Computed values

Task: estimate the ωB97M-V//ωB97X-D3(BJ) result for the gas-phase addition MoO2Cl2 + SiH4 → MoO(SiH3)(OH)Cl2 (remark: not checked against measurements).
Answer: reaction enthalpy at 298 K 32.6 kJ/mol, Gibbs energy of reaction at 100 °C and 1 bar 82.6 kJ/mol, Gibbs energy of reaction at 200 °C and 1 bar 96.0 kJ/mol, Gibbs energy of reaction at 300 °C and 1 bar 109.2 kJ/mol and Gibbs energy of reaction at 400 °C and 1 bar 122.1 kJ/mol

Q: What does DFT (r2SCAN) give for a Sb_Si center in beta-silicon nitride (charge -1, atom: N with 2 Si at 1.71 Å and 1 Sb at 2.06 Å, 1.9 Å from the defect)?
A: The Bader charge of N (ground state) is -2.09 e and the change in the Bader charge of N (from the perfect crystal) is 0.22 e.

Task: estimate the HSE06 (partly with r²SCAN force constants) + T-matrix and Boltzmann transport result for interstitial W in zinc-blende GaAs in F-43m (neutral, 1e20 defects/cm³) (remark: the same calculation in r2SCAN missed its lab check; from a small supercell, whose images affect the defect strongly).
Answer: mean phonon-defect scattering rate (0.5 THz) 0.12 ns⁻¹, mean phonon-defect scattering rate (1 THz) 3.0 ns⁻¹, mean phonon-defect scattering rate (1.5 THz) 38 ns⁻¹, mean phonon-defect scattering rate (2 THz) 160 ns⁻¹, mean phonon-defect scattering rate (3 THz) 110 ns⁻¹ and mean phonon-defect scattering rate (4 THz) 46 ns⁻¹

Q: What does ωB97X-D3(BJ) give for gaseous Rh(PMe3) (name: (trimethylphosphine)rhodium)?
A: The zero-point energy is 3.138 eV.

Task: estimate the transition-state theory on rev-vdW-DF2//r²SCAN+rVV10 result for RuO4 adsorbed on a full inhibitor layer of 1,3-dimethylimidazol-2-ylidene (bound by IMe + H* → C5H9N2*; 0.7 per nm²) on amorphous SiO2 with 4.1 OH per nm² (1.45 nm² cell) (remark: not checked against measurements; one patch of a glass that a learned potential made; the slab has a lower form; with estimated vibrations).
Answer: Arrhenius activation energy of molecular desorption (250 °C) 0.41 eV, log10 of the rate constant of molecular desorption in s⁻¹ (150 °C) 10.5, log10 of the rate constant of molecular desorption in s⁻¹ (250 °C) 11.4 and log10 of the rate constant of molecular desorption in s⁻¹ (350 °C) 12.1

Task: estimate the DFT (r2SCAN) result for an O atom (bonded to 2 Ga and 1 Zn; 2.28 Å from the defect) at interstitial H (charge -1; as a hydroxyl; nearest metals Zn at 2.5 Å, In at 2.6 Å, Zn at 2.6 Å, Zn at 2.9 Å and Zn at 3.0 Å) in amorphous In-Ga-Zn-O (In:Ga:Zn = 1:1:2) (remark: such values missed their lab check; a learned potential made the glass; it may ionize in a larger cell; metals trap two of the electrons, and in HSE06 such forms are almost never as stable as charge +1; includes a lasting rearrangement of the glass).
Answer: quadrupole coupling C_Q of ¹⁷O 4.70 MHz and field-gradient asymmetry η 0.45

Q: What does rev-vdW-DF2//r²SCAN+rVV10 give for the reaction [C6H6N]* + Hf(MeCp)2Me(OMe) → Me* + [C6H6N]Hf(MeCp)2(OMe)* (Hf(MeCp)2Me(OMe) = methoxo(methyl)bis(methylcyclopentadienyl)hafnium) at a full inhibitor layer of aniline (bound by aniline → C6H6N* + ½ H2; 1.9 per nm²) on clean (0001) surface of ruthenium (1.57 nm² surface unit cell) (remark: not checked against measurements)?
A: The transition-state energy (relative to the separated reactants) is -0.21 eV, the activation barrier (from the adsorbed state) is 0.69 eV and the reaction energy (from the separated reactants to the adsorbed products) is -1.38 eV.

Task: estimate the optB86b-vdW result for a 4-layer stack of H-MoTe2 in AbA BaB AbA BaB stacking (anion positions in capital letters, lowest atomic plane first) (remark: not checked against measurements).
Answer: lattice constant (fixed at the lone layer's) 3.518 Å, interlayer binding energy (per interface) 26.14 meV/Å², electrostatic potential step (vacuum above minus below) 0.0 mV and out-of-plane 2D polarization (positive upward) 0.000 pC/m

Task: estimate the ωB97M-V/SMD//B3LYP-D4 result for the aqueous cleavage of the Si-O bond of SiF3-OSO2OH (a cluster model of SiO2 in sulfuric acid) by water (3 further explicit waters, in pure water, associative path) (remark: this method missed its lab check).
Answer: gas-phase electronic part of the Gibbs energy barrier at 25 °C 79.0 kJ/mol, continuum solvation part of the Gibbs energy barrier at 25 °C -61.6 kJ/mol, zero-point part of the Gibbs energy barrier at 25 °C -3.0 kJ/mol, thermal enthalpy part of the Gibbs energy barrier at 25 °C -1.5 kJ/mol and entropic (-TΔS) part of the Gibbs energy barrier at 25 °C 3.0 kJ/mol

Q: What does LAK with a full core hole on r²SCAN geometries give for an O atom (neighbours Ga at 1.87 Å (which has 4 O), In at 2.16 Å (5 O), Zn at 2.26 Å (5 O), In at 2.34 Å (5 O); 2.39 Å from the defect) at an O vacancy (charge +2; the missing O was bonded to 3 In and 1 Zn; nearest metals Zn at 1.7 Å, In at 2.2 Å, In at 2.3 Å, Ga at 3.1 Å and Ga at 3.3 Å) in amorphous InGaZnO4 (remark: such values missed their lab check; a learned potential made the glass; includes a lasting rearrangement of the glass)?
A: The shift of the onset of the O K-edge absorption (relative to the same atom without the defect) is -0.48 eV and the shift of the centroid of the O K-edge absorption (relative to the same atom without the defect) is -0.58 eV.

Task: estimate the RPBE//rev-vdW-DF2 result for the reaction Mo(CH2CHCH2)Cp(CO)2* + O* → MoCp(CO)2* + CH2CH(CH2)O* on Mo(110) (remark: this method puts whole depositions too far uphill).
Answer: reaction energy (each species adsorbed separately) 0.46 eV

Q: What does DFT-LDA give for yttrium-doped zinc blende GaN, 8.33 at.% on the cation sublattice (zero stress, one Ga44Y4N48 special quasirandom structure (SQS)) (remark: not checked against measurements)?
A: The lattice constant a is 4.516 Å.

Task: estimate the harmonic transition-state theory on rev-vdW-DF2 result for the reaction CHCHCHCC* → CHCHCH* + C2* on Si-terminated PtSi(011) (axes b < a < c) (remark: this method missed its lab check on barriers).
Answer: log10 of the backward rate constant in s⁻¹ (300 °C, per site at unit coverages) 4.5

Q: What does scalar-relativistic Hartree-Fock give for a single gas-phase pair of neutral F and Ti atoms (collision treated classically, repulsive wall only, lowest state found, as a function of relative translational energy) (remark: not checked against measurements)?
A: The momentum-transfer cross section (at 100 eV) is 2.21 Å², the momentum-transfer cross section (at 300 eV) is 1.26 Å², the momentum-transfer cross section (at 1000 eV) is 0.617 Å² and the momentum-transfer cross section (at 3000 eV) is 0.255 Å².

Q: What does HSE06 on r²SCAN geometries give for an O atom (bonded to 3 In; 2.75 Å from the defect) at interstitial H (charge +1; as a hydroxyl; nearest metals Zn at 2.3 Å, In at 2.6 Å, In at 2.7 Å, In at 2.8 Å and In at 2.8 Å) in a-In-Zn-O (cation ratio In:Zn = 2:1) (remark: such values missed their lab check; a learned potential made the glass)?
A: The quadrupole coupling C_Q of ¹⁷O is 3.65 MHz.

Task: estimate the r²SCAN + Boltzmann transport with a constant mean free path result for LuPd2Si in No. 62 (structure relaxed with r2SCAN, axes chosen so that a > b > c) (remark: this method missed its lab check; the bands' parts of the mean Hall coefficient nearly cancel, so unequal scattering could change even its sign; so anisotropic that a polycrystal's value can lie far from the mean).
Answer: ordinary weak-field Hall coefficient at 295 K (negative if electron-like) (field along a) -3.48 ×10⁻¹⁰ m³/C, ordinary weak-field Hall coefficient at 295 K (negative if electron-like) (field along b) -3.69 ×10⁻¹⁰ m³/C, ordinary weak-field Hall coefficient at 295 K (negative if electron-like) (field along c) -6.70 ×10⁻¹⁰ m³/C and ordinary weak-field Hall coefficient at 295 K (negative if electron-like) (averaged over directions) -4.62 ×10⁻¹⁰ m³/C